Simulation summary

Task: estimate the HSE06 on r2SCAN geometries result for an O atom (bonded to 3 In and 1 Ga; 3.39 Å from the defect) at interstitial H (charge +1; as a hydroxyl; nearest metals Zn at 2.3 Å, In at 2.6 Å, In at 2.8 Å, Ga at 2.8 Å and Zn at 3.3 Å) in amorphous In-Ga-Zn oxide (In:Ga:Zn = 1:1:2) (remark: such values missed their lab check; a learned potential made the glass).
Answer: ¹⁷O NMR quadrupolar coupling parameter C_Q 1.79 MHz

Task: estimate the HSE06 hybrid DFT result for Si-for-Mo substitution in a freestanding 2H-phase MoTe$_2$ monolayer (remark: such values missed their lab check).
Answer: (2+/+) double donor level above the valence band -0.33 eV, (2+/+) double donor level below the conduction band 1.90 eV, vacuum-aligned ε(+2/+1) -5.55 eV, (+/0) donor level above the valence band 0.20 eV, (+/0) donor level below the conduction band 1.37 eV and vacuum-aligned ε(+1/0) -5.02 eV

Task: estimate the r2SCAN meta-GGA result for an O atom (bonded to 2 In, 1 Ga and 1 Zn; to 1 In, 1 Ga and 1 Zn without the defect; 2.95 Å from the defect) at an O vacancy holding one H (charge +1; as H on metal; the missing O was bonded to 1 In and 2 Ga; nearest metals Ga at 1.8 Å, Ga at 2.0 Å, In at 2.5 Å, In at 3.2 Å and Zn at 3.2 Å) in a-InGaZnO$_4$ cooled at a rate of 270 × 10¹² K/s (remark: such values missed their lab check; a learned potential made the glass; includes a lasting rearrangement of the glass).
Answer: ¹⁷O NMR quadrupolar coupling parameter C_Q 3.58 MHz and asymmetry η$_Q$ of the quadrupole coupling tensor 0.47

Q: What does harmonic transition-state theory on rev-vdW-DF2 give for cleavage of hydrogen from surface-bound CH$_3$CH$_2$CHC, with CH$_3$CHCHC and H both staying adsorbed, on θ-CuAl$_2$(001) terminated by aluminum (remark: this method missed its lab check on barriers)?
A: The log10 k$_{fwd}$ (s⁻¹) at 200 °C is 4.6, the log10 k$_{fwd}$ (s⁻¹) at 300 °C is 6.1, the log10 k$_{fwd}$ (s⁻¹) at 400 °C is 7.1 and the log10 of the site-normalized backward rate constant in s⁻¹ at unit coverages, 300 °C is 7.1.